According to optPBE-vdW, TaNb₃AsBi₃ (Pmm2) (-2.4% [010] uniaxial strain) has an average volume per atom of 22.1 Å3/atom.
According to r²SCAN, InGaMgO₄ (Imma) has a density of 5.593 g/cm3, a ⟨dNN⟩ of 2.021 Å, a unit-cell parameter a of 6.042 Å, a b lattice parameter of 6.195 Å, a c-axis length of 8.657 Å and a mean Mg-site bond distance (CN = 4) of 2.011 Å.
At the r²SCAN level, TiVGe (Ima2) shows a computed electronic band gap of 0.00 eV.
At the GGA-PBEsol level, cadmium silicon diphosphide chalcopyrite (ε = +3.6% along [110], all other strain components zero) (remark: doubtful) shows a static dielectric constant of 14.0.
According to r²SCAN, TaTiAu8 (Cmmm) has an average volume per atom of 17.4 Å3/atom.
According to r²SCAN, Sr₃Hf₃Sb₂P₄ (P1̄) (at the lattice parameters of Ba₃Hf₃Sb₂P₄) has a ⟨dNN⟩ of 2.825 Å and a mean Sr-site bond distance (CN = 6) of 3.237 Å.
At the r²SCAN level, Ti₂W₂Ru (I4/mmm) shows an average volume per atom of 15.3 Å3/atom.
According to GGA-PBEsol, TiNiGe half-Heusler has a Poisson's ratio (Hill) of 0.263, a longitudinal wave velocity of the polycrystalline aggregate of 6.443 km/s, a vt (polycrystal) of 3.656 km/s and an elastic Debye temperature θD of 495.6 K.
At the GGA-PBEsol level, Cd2HgSeTe2 (Cm) (+2.25% shear strain between [001] and [010]) shows a lowest q = 0 optical phonon frequency ν_opt (minus sign if imaginary) of 26.79 cm⁻¹.
According to GGA-PBEsol, stannite Cu2HgSiTe4 (I-42m) has an average volume per atom of 27.4 Å3/atom.
At the SevenNet-l3i5 (machine-learned potential) level, AlGe₂Sb (I4̄2d) (remark: without LO-TO splitting) shows a highest phonon wavenumber at q = 0 (without LO–TO splitting) of 302 cm⁻¹.
According to r²SCAN, Ir₄NiAu (P4/mmm) (remark: without LO-TO splitting) has a highest phonon wavenumber at q = 0 (without LO–TO splitting) of 237 cm⁻¹.
At the LDA level, Pb₃Sn₂SeTe₄ (I4mm) shows an average volume per atom of 30.7 Å3/atom.
According to PET-MAD-S 1.6 (machine-learned potential), KLiCdS₂ (P3m1) has an average volume per atom of 23.3 Å3/atom.
At the HSE level, NbWTe₄ (P2/m) (remark: doubtful: it includes the strain energy of another functional's geometry) shows a formation energy of -0.19 eV per atom.
At the rev-vdW-DF2 level, Ti₃MoAl₂ (P3̄m1) shows a DOS within ~0.2 eV of EF of 0.469 states/eV per atom.
At the GGA-PBEsol level, YMn₂In (R3m) (remark: doubtful) shows a density of 6.732 g/cm3, a ⟨dNN⟩ of 2.594 Å, a unit-cell parameter a of 4.051 Å, a c-axis length of 16.33 Å and a mean In-site bond distance (CN = 6) of 2.717 Å.
According to r²SCAN+D3(BJ), CaCdSn₂O₆ (Imm2) (at the lattice parameters of CaMgSn₂O₆) (remark: without LO-TO splitting) has a highest phonon wavenumber at q = 0 (without LO–TO splitting) of 800 cm⁻¹.
According to r²SCAN, NaLiSrBr₄ (Cm) has a me* of 0.37 m₀.
At the HSE level, TiNi₂ (Fd3̄m) shows a bulk modulus K of 202 GPa.
According to GGA-PBEsol, TaTiCrRu (P4mm) has a longitudinal wave velocity of the polycrystalline aggregate of 5.668 km/s, a vt (polycrystal) of 2.924 km/s and an elastic Debye temperature θD of 401.2 K.
According to GGA-PBEsol, Cs₂SnHgBr₆ (R3̄) ((0001) plane strained biaxially by +2.4%) has a total energy per atom referenced to zero strain of 3.845 meV atom⁻¹ and a mean in-plane stress σ∥ (positive = tensile) of 0.722 GPa.
At the HSE level, wurtzite gallium monoarsenide (P6₃mc) ((112̄0) plane strained biaxially by +3%) shows a lowest q = 0 optical phonon frequency ν_opt (minus sign if imaginary) of 64.47 cm⁻¹.
According to PET-OMat-S (machine-learned potential), Ba2LuPO6 (Fm-3m) has an average volume per atom of 12.9 Å3/atom.